formula; symmetry; system; theory; remark; work function [eV]; experimental value
iridium (Ir); Fm-3m; (320) facet, unreconstructed (110) vicinal; RPBE on rescaled PBEsol geometries; not checked against measurements; 4.8; Ir (phase not stated): work function 5.4 eV (zero-temperature intercept of linear fit in T)